[HSE06 ΔSCF on r2SCAN+rVV10 geometries] bare GaAs(110), Cl atom (bonded to Ti, and to Ga of the surface; one of 2 alike) of intact adsorbed TiCl4, coverage 0.74 per nm² (remark: not checked against measurements): core-level Cl 2p3/2 binding-energy shift (relative to Cl bonded to Ti in gaseous TiCl4) = -2.31 eV
[harmonic transition-state theory on rev-vdW-DF2] decomposition of surface-bound RhF6 to surface-bound RhF5 and F on Rh(111) already carrying 9.9 F adatoms per nm², lateral cell area: 1.01 nm² (remark: this method missed its lab check on clean surfaces' barriers; may be too fast, as any rise to the separated fragments isn't counted): log10 of the forward rate constant in s⁻¹ (200 °C) = -0.9, log10 of the forward rate constant in s⁻¹ (300 °C) = 1.5, log10 of the forward rate constant in s⁻¹ (400 °C) = 3.2
[DD-r2SCAN] hafnium zirconate in Pc, V_O-Y_Zr pair, O site, 1 Hf + 2 Zr neighbours at a mean 2.11 Å, net moment 1 μB at charge -2 and 0 μB at charge -3 (remark: one charge is never the lowest (negative U); the pair isn't bound at some charges; such barriers missed their lab check, and real ones can be far lower): classical capture barrier from the configuration-coordinate curves (electron capture at charge -2) = 0.01 eV, Marcus capture barrier (electron capture at charge -2) = 0.02 eV
[PBE0-D3(BJ) on r2SCAN+rVV10 geometries] amorphous Y2Si2O7, reaction Si-O + NH3 → Si-NH2 + H-O of one molecule with one Si-O bond, at one 1.64 Å bond picked as typical, with the attacked Si bonded to 4 O, and the leaving O to 2 Si and 1 Y at angles of 101° and 121° to the bond (remark: barely checked against measurements; a learned potential made the glass; other bonds change too; probably about 0.2 eV too low, to judge by coupled cluster on molecules; the search is unsure in glasses with a metal; the highest of 2 saddles): activation barrier (from the molecule's lowest state beside the bond) = 0.18 eV